| Crystal | Space group | System | Theory | Remark | Result |
|---|---|---|---|---|---|
| SnGeO2 | P4/nmm | +1.5% biaxial strain in the (001) plane | r2SCAN+rVV10 | - | calculated smallest direct gap 2.177 eV |
| HfSnPt2S8 | C2/m | - | PBE | doubtful | directionally averaged hole effective mass (harmonic mean) 0.926 m₀ |
| monoclinic GeSiO4 | No. 9 | +2% (100) biaxial strain | r2SCAN | - | cell length a 9.010 Å; b lattice parameter 4.931 Å; lattice parameter c 8.949 Å; mass per unit volume 3.006 g cm⁻³; ⟨d_NN⟩ 1.633 Å; d_min(O–first shell) 1.602 Å |
| rhombohedral Lu4Ti3O12 | No. 148 | - | rev-vdW-DF2 | - | CBM effective mass 1.37 m₀ |
| tetragonal InPbS2 | No. 123 | - | MACE-MPA-0 (machine-learned potential) | - | atomic volume 25.2 A^3/atom |
| IrO2 (iridium oxide) | - | nanosheet, under an in-plane biaxial strain of +0.5% | r2SCAN | - | ⟨d_NN⟩ 2.024 Å; thickness between the outermost atoms 1.789 Å; d_min(O–first shell) 2.024 Å; largest O–ligand distance in the first coordination shell 2.024 Å |
| monoclinic KInP2S7 | No. 5 | -2.25% (001) biaxial strain | r2SCAN | - | E_strain 5.527 meV atom⁻¹; mean in-plane stress (negative in compression) -1.536 GPa |
| tetragonal EuGa4 | No. 139 | - | LAK | doubtful | density of electronic states g(E) within roughly 0.2 eV on either side of the Fermi level 0.274 states/eV per atom; spin polarization near E_F 35.21 % |
| trigonal Be3ZnSe4 | No. 156 | - | HSE06 | - | calculated smallest direct gap 3.937 eV |
| rhombohedral ZrV2Cu9 | No. 166 | - | PBE | - | atomic volume 13.6 A^3/atom |
| rhombohedral CoNi4Si10 | No. 166 | ε_[0001] = -2.25%, uniaxial | PBEsol | - | atomic volume 12.7 A^3/atom |
| monoclinic Bi4O3S3 | No. 10 | - | SevenNet-l3i5 (machine-learned potential) | without LO-TO splitting | top zone-centre optical mode 346 1/cm |